RPBE on r2SCAN geometries predicts that an Ga atom occupying an Ta site in amorphous Ta₄N₅ (averaged over sites) (remark: not checked against measurements; a learned potential made the glass; only 1 site gave a value; sites were chosen for an easy hop of the host's atom) has a vacancy-hop activation energy relative to Ta self-diffusion (migration barrier difference minus binding energy) of -0.58 eV. RPBE on r2SCAN geometries predicts that an Pd atom occupying an Ta site in amorphous Ru₅₀Ta₅₀ (averaged over sites) (remark: the same calculation in r2SCAN missed its lab check; a learned potential made the glass; only 2 sites gave a value; sites were chosen for an easy hop of the host's atom) has a vacancy-hop activation energy relative to Ta self-diffusion (migration barrier difference minus binding energy) of 0.17 eV.